HSE run on Tl₂NaKO₂ in Cm finished: theoretical energy band gap = 1.71 eV
HSE run on (010) SnPbSSe surface in P2₁/m, 6.3 Å thick finished: theoretical energy band gap = 1.02 eV
HSE run on Ga₂Ni₂Ca, (100)-cut slab, thickness ~8 Å, Sr replacing the outermost Ca atoms finished: theoretical energy band gap = 0.00 eV
OFR2 run on Cr₂Lu₂CSi₂ in Fmmm finished: theoretical energy band gap = 0.00 eV
TASK run on Ba2Si in Pnma finished: theoretical energy band gap = 0.66 eV
r²SCAN run on Ta₂TiSe₄ in C2/m finished: theoretical energy band gap = 0.00 eV
HSE run on ScBiS2 in C2/c, (010) surface, 5.5 Å film finished: theoretical energy band gap = 0.47 eV
rVV10 run on Y₂GeCl₂ in P3̄m1, 2D sheet, 2 monolayers (remark: doubtful: the gap is so narrow that the bands may be crossed or inverted) finished: theoretical energy band gap = 0.08 eV
N12 run on Ni₃Hf₂ in Cmce finished: theoretical energy band gap = 0.00 eV
LDA run on (100) Ga₂Ca₂Sr surface in I4/mmm, 14.5 Å thick finished: theoretical energy band gap = 0.00 eV
HSE run on Ga₃PtSr in Cmcm finished: theoretical energy band gap = 0.00 eV
HSE run on (010) Pt₂MoSiGe₂ surface in Pmc2₁, 9.3 Å thick finished: theoretical energy band gap = 0.00 eV